First-principles data

crystal; space group; system; method; IP [eV]
HgTl2Se2; No. 55; (010) face, 5.7 Å thick film; r2SCAN; 5.04
YLaAsSb; No. 160; (11-20) face, 8.6 Å thick film; HSE12s; 3.87
Zn5S2SeTe2; No. 8; (010) face, 4.0 Å thick film; LDA; 6.05
TlLu2F7; No. 65; (100) face, 10.3 Å thick film; PBEsol; 7.71